Computed values

Within DFT (PBEsol), Ca<sub>6</sub>Si<sub>2</sub>SO (C2/m, No. 12) is found to have a volume of 23.7 Å³/atom.